Calculated properties

Q: What does r2SCAN on HSE06 geometries give for Sc on Si's site next to interstitial F in 4H-SiC in P63mc (4H polytype, charge -1, spin 1/2, on the quasi-cubic site of Si, about C1 symmetry, nucleus: Si with 4 C at 1.87 to 1.89 Å, 4.38 Å from the atom with the most spin) (remark: this charge is never the stable one)?
A: The site spin magnetisation (Voronoi-cell integration) is 0.017 electrons.

Task: estimate the DD-PBE0 on HSE06 geometries result for the Sn(Hf)-Ba(Hf) complex in baddeleyite-type HfO2 (charge -1, spin 1/2, about C1 symmetry, nucleus: Hf with 7 O at 1.98 to 2.34 Å, 2.23 Å from the atom with the most spin).
Answer: site spin magnetisation (Voronoi-cell integration) -0.013 electrons

Task: estimate the HSE06 hybrid DFT result for the W(Hf)-La(Zr) complex in HfO4Zr in Pc (polar orthorhombic phase, Hf and Zr in alternate (001) planes, charge -2, spin 3/2, about C1 symmetry, nucleus: W with 6 O at 2.05 to 2.21 Å, part of the defect and with the most spin).
Answer: site spin magnetisation (Voronoi-cell integration) 2.151 electrons, atomic s spin population ρs (PAW sphere) 0.134 electrons, net p-electron spin within the atom's projector augmented-wave sphere 0.006 electrons, atomic d spin population ρd (PAW sphere) 1.977 electrons and f-orbital spin population in the atom's PAW sphere 0.002 electrons

Q: What does DD-PBE0 on HSE06 geometries give for the La(Al)-Ga(Al) complex in alpha-Al2O3 in R-3c (charge -1, spin 1/2, about C1 symmetry, nucleus: Al with 6 O at 1.84 to 1.98 Å, 3.67 Å from the atom with the most spin) (remark: this charge is never the stable one)?
A: The site spin magnetisation (Voronoi-cell integration) is 0.002 electrons.